| compound | symmetry | case | functional | remark | result |
|---|---|---|---|---|---|
| cubic inverse perovskite Ca3GeO | - | As at the O position, on 1 of 7 sublattice sites | BEEF-vdW | - | calculated ε(lowest unoccupied) − ε(highest occupied) 0.000 eV |
| GaCo3Ti2 | P-3m1 | (10-10)-oriented surface, slab thickness = 7.1 Å | DFT (PBEsol) | - | E_vac − EF 4.15 eV |
| NiSn2 | Pnma | - | DFT (PBEsol) | - | mean atomic volume 19.6 Å³ per atom |
| ordered SnS1.6Se0.4 | P-3m1 | neutral S on the Se site, 45-atom supercell, referenced to the pure elements | PET-OMat-S+D3(BJ) (machine-learned potential) | - | formation enthalpy -0.35 eV |
| Pb4SnSeTe4 | R-3m | (11-20) surface, 9.0 Å film | r2SCAN+rVV10 | - | ionization potential (IP) 4.76 eV |
| GaCr3Zn2Se8 | R-3m | neutral Ga on the Cr site, supercell of 28 atoms | vdW-DF2 | not the ground state | net spin magnetic moment per cell 15 Bohr magnetons; maximum spin magnetic moment on a single atom 2.873 Bohr magnetons |
| NbHf5N6 | R32 | - | PET-MAD-S 1.6 (machine-learned potential) | - | Hill-averaged shear modulus GH 180.6 GPa; modulus of elasticity (Hill average) 425.9 GPa; single-crystal elastic constant C11 468.3 GPa; single-crystal elastic constant C12 100.2 GPa; single-crystal elastic constant C13 84.27 GPa; single-crystal elastic constant C33 519.9 GPa |
| SnCoRuMn | F-43m | - | MACE-MPA-0 (machine-learned potential) | - | lowest q = 0 optical phonon frequency ν_opt (minus sign if imaginary) 183.9 cm-1 |
| Sn5Cu4Au2Pd | P3m1 | Ni at the Cu position (site 1 of 4), on 1 of 12 sublattice sites | SOGGA | - | D(E) averaged from about 0.4 eV below to about 0.4 eV above EF 0.420 states/eV per atom |
| BiInRb2I6 | Fm-3m | - | mBJ | - | average electron effective mass 0.13 mₑ |
| Pt7MnSr2P3 | F222 | Sb at the P position (4-fold site), on 1 of 6 sublattice sites | r2SCAN meta-GGA | - | energy of substitution 1.27 eV |
| Al7Mg4Ge | C2 | near pair | DFT (PBEsol) | - | D(E) averaged from about 0.4 eV below to about 0.4 eV above EF 0.428 states/eV per atom |